Simulation summary

Formula; Space group; Theory; R at λ = 450 nm [%]; R at λ = 550 nm [%]; R at λ = 633 nm [%]; R at λ = 650 nm [%]
Ca₃LaPt₂; Pmc2₁; DFT (r2SCAN); 29; 57; 62; 63
Zr₈Sn₂C₃N₃; P3̄m1; DFT (r2SCAN); 50; 57; 58; 58
La₄AgGa₃; P4/mmm; DFT (r2SCAN); 58; 59; 58; 59
CuGe₂SiAs₄; Fmm2; DFT (r2SCAN); 43; 41; 38; 38
Nb6NiRu; I4/mmm; DFT (r2SCAN); 59; 66; 67; 67
Ni2Cu5Ga; Pbam; DFT (r2SCAN); 58; 65; 68; 68
Ti2Pt2Zn; P4/mbm; DFT (r2SCAN); 54; 57; 60; 61
Rh₄AuGa₃; P4/mmm; DFT (r2SCAN); 49; 53; 54; 54
Nb₂CuGa₃; P6₃/mmc; DFT (r2SCAN); 49; 55; 52; 52
Sc₄PdInGa₂; R3̄m; DFT (r2SCAN); 46; 47; 47; 48
YMgRh; Pnma; DFT (r2SCAN); 56; 56; 56; 56
Sc₂BiSb; P6₃/mmc; r2SCAN+rVV10; 48; 48; 44; 44
BaCaInGa; F4̄3m; DFT (r2SCAN); 67; 60; 63; 64
RhPd₅In₂; Pbam; DFT (r2SCAN); 58; 66; 67; 67
MgPt; P4/mmm; DFT (r2SCAN); 64; 69; 70; 71
Ca₂Ni₃ZnSi₄; P4̄m2; DFT (r2SCAN); 41; 50; 56; 58
Y₆Rh₅Pd; Cmmm; DFT (r2SCAN); 34; 43; 57; 59
MgAu₂Al₂; Pmmn; DFT (r2SCAN); 55; 60; 61; 61
BaMg4Si2; Cmmm; DFT (r2SCAN); 61; 58; 57; 55
MgRhSn; P4/nmm; DFT (r2SCAN); 43; 53; 54; 54
Sc₈P₃NS₃; R3̄m; DFT (r2SCAN); 31; 26; 25; 26
ZrMoC₂; R3̄m; DFT (r2SCAN); 44; 52; 49; 51
Sr₂Rh₂As₂N; C2/m; DFT (r2SCAN); 42; 45; 48; 49
Mg₃Pd₂PtZn₃; P6̄2m; DFT (r2SCAN); 46; 63; 67; 68
ZrIrPtZn; I-4m2; DFT (r2SCAN); 54; 52; 51; 51
Sr₂HgBiP; P2₁/m; r2SCAN+rVV10; 40; 42; 43; 43
Nb₂Mo₃; I4/mmm; DFT (r2SCAN); 61; 59; 61; 62
Sr₂MgAg₄Zn₃; P4̄m2; DFT (r2SCAN); 78; 80; 81; 81
Pt₆SnBi; P4/mmm; DFT (r2SCAN); 61; 59; 60; 60
Y₄AuAsTe₂; P2/m; r2SCAN+rVV10; 33; 26; 24; 23
YNiRh₂; R3̄m; DFT (r2SCAN); 61; 63; 70; 70
1T'-tungsten ditelluride; P2₁/m; r2SCAN+rVV10; 41; 37; 36; 35